According to DFT-r2SCAN, orthorhombic Pt6Ni5Ge in Immm, no. 71 has a n(Ge 4p) per atom summed over filled states of 2.9 and a germanium 4p band centre (filled states only, Fermi level at zero) of -5.33 eV. At the DFT-r2SCAN level, tetragonal Al7GaLa2 in P4mm, no. 99 shows a n(La 5d) per atom summed over filled states of 2.2, a lanthanum 5d band centre (filled states only, Fermi level at zero) of -2.45 eV, a n(La 4f) per atom summed over filled states of 0.2, a lanthanum 4f band centre (filled states only, Fermi level at zero) of -1.33 eV, a n(Ga 4s) per atom summed over filled states of 1.0 and a gallium 4s band centre (filled states only, Fermi level at zero) of -7.17 eV. At the DFT-r2SCAN level, cubic IrRuMnV in F-43m, no. 216 shows a n(Ir 5d) per atom summed over filled states of 8.0 and an iridium 5d band centre (filled states only, Fermi level at zero) of -3.88 eV. According to DFT-r2SCAN, hexagonal K2GeF6 in P63mc, no. 186 has a n(K 3p) per atom summed over filled states of 6.0, a VBM-referenced center of mass of the occupied K 3p partial DOS of -9.03 eV, a n(Ge 4s) per atom summed over filled states of 0.5, a VBM-referenced center of mass of the occupied Ge 4s partial DOS of -6.06 eV, a n(Ge 4p) per atom summed over filled states of 0.7 and a VBM-referenced center of mass of the occupied Ge 4p partial DOS of -3.33 eV.